Simulation summary

crystal; space group; system; functional; remark; result; measured
Cd4Te3Se; Pm-3m, cubic; -; DFT (PBE); -; ΔH_f -0.4 eV/atom; -
MgZn4O5; C2/m, monoclinic; uniaxial strain ε = +2.25% along [001]; DFT (PBEsol); -; "strain energy 3.686 meV atom⁻¹; uniaxial stress σ (positive in tension) 5.507 GPa"; -
Hf3Zr2N5; Immm; -; PW91; -; electronic density of states near the Fermi level (within about 0.2 eV) 0.307 states/eV per atom; -
Cu2InScO4; P2/m; -; DFT (PBEsol); doubtful; direction-averaged hole mass m_h (harmonic mean) 3.884 m0; -
Ge3Si3N8; Imm2; -; DFT (PBE); -; conduction-band effective mass 0.37 m0; -
E-phase TiNiSi; -; -1% isotropic strain within the (001) plane; DFT-LDA; -; "electronic density of states near the Fermi level (within about 0.4 eV) 0.488 states/eV per atom; strain energy 2.717 meV atom⁻¹; mean in-plane stress σ_∥ (positive = tensile) -3.690 GPa"; -
cubic SrSnO3; Pm-3m; at 10 GPa; r2SCAN meta-GGA; -; "cell parameter a 3.996 Å; density 6.620 g/cc; avg. NN distance r_NN 2.163 Å; d_min(Sr–first shell) 2.825 Å; largest Sr–ligand distance in the first coordination shell 2.825 Å; ΔV/V -5.158 %"; SrSnO3 (perovskite, Pnma) at ambient pressure: density = 6.434 g/cm³ (from unit-cell volume)
BiNbC2; P63mc, hexagonal; at 0.5 GPa; r²SCAN+D3(BJ)-ATM; -; direction-averaged hole mass m_h (harmonic mean) 0.430 m0; -
Zr4AgCu; C2/m; +2.25% uniaxial strain along [010], other dimensions held; DFT-LDA; -; electronic density of states near the Fermi level (within about 0.2 eV) 0.690 states/eV per atom; -
NbTi3O8; P2/m, monoclinic; -; rev-vdW-DF2; doubtful; electronic density of states near the Fermi level (within about 0.4 eV) 0.331 states/eV per atom; -
InNaSe; P4/mmm, tetragonal; -; SevenNet-l3i5 (machine-learned potential); -; ΔH_f -0.5 eV/atom; -
CaZn3O4; R3m, rhombohedral; uniaxial strain ε = -1.2% along [11-20]; DFT (PBEsol); -; calculated band gap 1.0 eV; -
YScSi2O7; C2; -; DFT (PBEsol); -; volume 12 Å3/atom; -
SnSiO4; P21/c, monoclinic; at 7.5 GPa; DFT (PBEsol); -; "cell parameter a 5.203 Å; unit cell dimension b 4.510 Å; c lattice constant 5.214 Å; density 6.124 g/cc; avg. NN distance r_NN 1.806 Å; d_min(Si–first shell) 1.731 Å"; -
Mo2S3Te; Imm2; +0.8% uniaxial strain along [100]; PBE+D3(BJ); -; "cell parameter a 3.255 Å; unit cell dimension b 25.62 Å; c lattice constant 5.543 Å; density 5.972 g/cc; avg. NN distance r_NN 2.448 Å; d_min(S–first shell) 2.384 Å"; -
In6P5As; R3, rhombohedral; -; SevenNet-0 (machine-learned potential); -; bulk modulus 55 GPa; -
vacancy-ordered double perovskite Rb2SnBr6; Fm-3m, cubic; same cell size and shape as Cs2SnBr6; DFT (PBE); -; calculated lowest direct band-gap energy E_dir 1.158 eV; -
CuSbF4; Cmmm, orthorhombic; -; DFT (PBEsol); -; volume 15 Å3/atom; -
ZnSiN2; R3m, rhombohedral; -; DFT (PBEsol); -; direction-averaged hole mass m_h (harmonic mean) 0.549 m0; -
CaZnSeTe; R3m, rhombohedral; -; DFT (PBE); -; calculated lowest direct band-gap energy E_dir 1.336 eV; -
MoSSe; P3m1; -; PBE+D3(BJ); -; ΔE vs. P-6m2 order -2.574 meV atom⁻¹; -
Hf2ZrSe4Te2; P3m1, trigonal; +1% isotropic strain within the (0001) plane; r2SCAN meta-GGA; -; electronic density of states near the Fermi level (within about 0.2 eV) 0.183 states/eV per atom; -
Ta2W3; Fmmm, orthorhombic; -; LAK; -; electronic density of states near the Fermi level (within about 0.2 eV) 0.589 states/eV per atom; -
GeSiO4; Cc, monoclinic; +1.6% equibiaxial strain in (001), other strain components zero; revPBE; -; "strain energy 2.097 meV atom⁻¹; mean in-plane stress σ_∥ (positive = tensile) 1.302 GPa"; -